Computed values

PET-OMat-S (machine-learned potential) run on Hf2CSi [P63/mmc] finished: lowest zone-center optical phonon frequency (negative if imaginary) = 61.12 cm⁻¹
r2SCAN+D3(BJ) run on Ba2CuTeO6 [I4/mmm] finished: highest spin moment of any atom = 0.700 μB
HISS run on HfNi2As2 [P-3m1] finished: DOS within ~0.2 eV of EF = 0.324 states/eV per atom
PET-OMat-S+D3(BJ) (machine-learned potential) run on Ba4Cu4TeSSe4 [P-1] (remark: doubtful: the cell and its end members may not have kept one structure) finished: ΔE_mix vs. C2/m Ba2Cu2SSe2 and C2/m Ba2Cu2TeSe2 = 12.98 meV/atom
HSE06 run on stannite-type Cu2CdGeTe4, point defect Sn_Te, 1-in-16 replacement finished: calculated HOMO-LUMO gap = 0.000 eV
PBEsol run on VPd3 [Pm-3m], In substituting for V, 1 in 8 finished: DOS within ~0.4 eV of EF = 0.925 states/eV per atom, spin polarization near the Fermi level = 64.95 %, highest spin moment of any atom = 1.405 μB
PBEsol run on (100)-oriented Na2PtS2 surface [Cmc2_1], t_film = 3.6 Å finished: valence band maximum below the vacuum level = 4.03 eV
PBEsol run on CdHgZnTe3 [P3m1], (11-20) surface, 4.5 Å film finished: electron affinity = 3.48 eV
PBEsol run on double perovskite Ba2HoSbO6 (remark: not the ground state) finished: highest spin moment of any atom = 3.834 μB
r²SCAN run on stannite-type Cu2HgGeS4 finished: formation energy per atom = -0.38 eV per atom
r²SCAN run on (110)-oriented Ru2GeSn surface [P4/mmm], t_film = 4.4 Å finished: work function = 4.64 eV
optPBE-vdW run on Zr4N3 [P-1], point defect Ti_Zr (5-fold site), 1-in-16 replacement finished: DOS within ~0.4 eV of EF = 0.397 states/eV per atom